According to RPBE at r2SCAN's lattice, the V_O-Si_Y complex in cubic yttrium oxide (space group Ia-3, #206) (defect charge +1, C1 point symmetry) has a mean distance from Si to 3 O neighbours (for the defect's Si) of 1.757 Å.

At the HSE06 at r2SCAN's lattice level, F on O's site next to Si on Zr's site in monoclinic ZrO2 (space group P21/c) (charge +1, at a 3-fold site of O, C1 symmetry) shows a mean distance from Si to 3 O neighbours (for the defect's Si) of 1.742 Å and a mean distance from F to 2 Zr neighbours (for the defect's F) of 2.181 Å.